Q: What does r²SCAN give for fluorine interstitial (F_i) in amorphous Ga-Zn oxide with Ga:Zn = 2:1 (q = -1, fluoride, d(F–Zn) = 1.97 Å, 2.01 Å) (remark: a learned potential made the glass)?
A: The highest harmonic wavenumber of the defect's atoms, with the host held is 393 cm-1 and the Bader charge of that F is -0.79 e.

Q: What does r²SCAN give for an In atom (neighbours O at 2.00, 2.06, 2.17, 2.18 and 2.24 Å; nearest metal Zn at 3.09 Å; 4.73 Å from the defect) at an O vacancy holding two H (charge +1; as H2; the missing O was bonded to 2 In and 1 Ga; nearest metals In at 2.1 Å, Ga at 2.3 Å, In at 3.0 Å, Ga at 3.7 Å and Ga at 3.8 Å) in amorphous-phase InGaZnO4 (remark: a learned potential made the glass; it may ionize in a larger cell; this form is never the stable one in HSE06)?
A: The net s spin on the atom (in its PAW sphere) is 0.006 electrons, the net p spin on the atom (in its PAW sphere) is 0.000 electrons and the net d spin on the atom (in its PAW sphere) is 0.000 electrons.

Q: What does PBE0-D3(BJ)//ωB97X-D3(BJ) give for the Al(O2CH) + O2CH dissociation channel of the isolated Al(O2CH)2 molecule (remark: not checked against measurements)?
A: The bond dissociation energy at 0 K is 3.83 eV.

Task: estimate the r2SCAN + Boltzmann transport with a constant mean free path result for Au3Cu (No. 221) (r2SCAN-relaxed structure) (remark: not checked against measurements).
Answer: transverse orbital magnetoresistance Δρ/ρ (averaged over three axes, with field times mean free path at 100 T nm) 3.0 %, transverse orbital magnetoresistance Δρ/ρ (averaged over three axes, with field times mean free path at 1000 T nm) 56 %, longitudinal orbital magnetoresistance Δρ/ρ (averaged over three axes, with field times mean free path at 100 T nm) 0.73 % and longitudinal orbital magnetoresistance Δρ/ρ (averaged over three axes, with field times mean free path at 1000 T nm) 14 %